## Sr₁₁Cd₆Sb₁₂ in C2/m
r2SCAN+rVV10 results
compression modulus: 39 GPa

## C₇H₇NO in P2₁/c
r2SCAN+rVV10 results
enthalpy of formation: -0.1 eV per atom

## CrPt₈Ga₂ in C2/m
r2SCAN meta-GGA results
computed energy gap including spin-orbit interaction: 0.00 eV

## Sc₃Pd₂Cu in P3̄m1
r2SCAN meta-GGA results
principal component of the electric field gradient at the copper site: 0.14 ×10²¹ V/m²
EFG asymmetry (Cu): 0.00
Cu quadrupolar coupling constant CQ (absolute value): 0.737 MHz
max. NQR freq. (Cu): 0.368 MHz

## Zn₂Br₃Cl in Pmm2
r2SCAN+rVV10 shifted to the HSE06 gap results
threshold energy for direct absorption of 1 per micrometer: 4.45 eV
computed energy difference ΔE (absorption onset minus band gap): 0.13 eV
threshold energy for direct absorption of 10 per micrometer: 5.51 eV
direct optical absorption coefficient α at λ = 589 nm: 0.00 per μm
limiting efficiency of a 0.5-micrometre-thick solar cell based on the direct absorption spectrum: 0.0 %

## La₆C₂O₂N in C2/m
r2SCAN meta-GGA results
principal component of the electric field gradient at the nitrogen site: 0.71 ×10²¹ V/m²
EFG asymmetry (N): 0.83
N quadrupolar coupling constant CQ (absolute value): 0.351 MHz
max. NQR freq. (N): 0.337 MHz

## Sm₂B₄O₉ in P1̄
r2SCAN meta-GGA results
volume per atom: 10 A^3/atom

## Rh8Zn in I4/mmm
r2SCAN meta-GGA results
reflectance at 450 nm: 74 %
reflectance at 550 nm: 77 %
reflectance at 633 nm: 79 %
reflectance at 650 nm: 79 %

## C13H19ClO3 in P-1
r2SCAN+rVV10 results
mean C Bader volume: 7.4 Å3
mean H Bader volume: 5.9 Å3
mean O Bader volume: 16.7 Å3
mean Cl Bader volume: 28.7 Å3

## Cs₂WBrF₆ in C2/m
r2SCAN+U results
local magnetic moment on W: 0.44 μ_B

## Sr₂SnRuO₆ in Fm3̄m
r2SCAN meta-GGA results
volume per atom: 13 A^3/atom

## ZnCoF₆ in R3̄
r2SCAN+U results
Co quadrupolar coupling constant CQ (absolute value): 142 MHz
max. NQR freq. (Co): 30.4 MHz
principal component of the electric field gradient at the fluorine site: 20.0 ×10²¹ V/m²
EFG asymmetry (F): 0.12

## CsTlSn₂Cl₆ in C2/c
r2SCAN+rVV10 results
volume per atom: 33 A^3/atom

## CeUO₅ in C2/c
r2SCAN meta-GGA results
occupation n_5f per U atom: 2.4
band center ε_5f − E_VBM of occupied U states: -1.95 eV
occupation n_2p per O atom: 4.5
band center ε_2p − E_VBM of occupied O states: -2.10 eV

## La₂YPt in Pnma
r2SCAN meta-GGA results
ωp: 1.87 eV
rms Fermi velocity ⟨v_F²⟩^(1/2): 1.98 ×10⁵ m/s
product of electrical resistivity ρ and carrier mean free path λ: 30.1 ×10⁻¹⁶ Ω m²
minimum plasma frequency: 1.81 eV
maximum plasma frequency: 1.92 eV
ρλ along the most favorable axis: 28.0 ×10⁻¹⁶ Ω m²

## Cs2IrCl2F4 in I4/mmm
r2SCAN+rVV10 shifted to the HSE06 gap results
computed energy difference ΔE (absorption onset minus band gap): 3.13 eV
threshold energy for direct absorption of 10 per micrometer: 5.78 eV
direct optical absorption coefficient α at λ = 589 nm: 0.30 per μm
limiting efficiency of a 0.5-micrometre-thick solar cell based on the direct absorption spectrum: 3.1 %

## SrRuIrSi2 in I-4m2
r2SCAN meta-GGA results
CIE 1976 lightness: 72
CIE a*: -1
yellowness (b*): 9
CIE 1976 a,b chroma: 9

## Pd₅Al₂Ge in Pbam
r2SCAN meta-GGA results
avg. Bader charge (Pd): -0.81 e
avg. Bader charge (Al): 1.78 e
avg. Bader charge (Ge): 0.46 e

## RbScGeS₄ in P2₁/m
r2SCAN with spin–orbit coupling results
valence-band spin splitting: 0.00 meV
spin-splitting coefficient αVB: 0.00 eV Å
conduction-band spin splitting: 0.00 meV
spin-splitting strength α in the conduction band: 0.00 eV Å

## LaSiP in Cmcm
r2SCAN meta-GGA results
occupation n_5d per La atom: 2.0
occupation n_4f per La atom: 0.2
centre of gravity of the occupied La 4f states with respect to the Fermi energy: -1.90 eV
occupation n_3p per Si atom: 2.7
occupation n_3p per P atom: 3.7
centre of gravity of the occupied P 3p states with respect to the Fermi energy: -3.08 eV

## AuIn₄ in Ccce
r2SCAN meta-GGA results
gold 5d density of states at the Fermi energy per eV per gold atom: 0.061
indium 5s density of states at the Fermi energy per eV per indium atom: 0.098
indium 5p density of states at the Fermi energy per eV per indium atom: 0.35

## NiCo₂F₆ in P4₂/mnm
r2SCAN+U results
compression modulus: 119 GPa

## La2MgWO6 in P-1
r2SCAN+U results
modulus of rigidity: 53.4 GPa
Young's modulus: 144 GPa
negative ratio of transverse to axial strain: 0.34
theoretical density: 7.61 g/cm³
K: 148 GPa
universal anisotropy: 1.9

## KBiPo₂ in R3̄m
r2SCAN+rVV10 results
enthalpy of formation: -0.6 eV per atom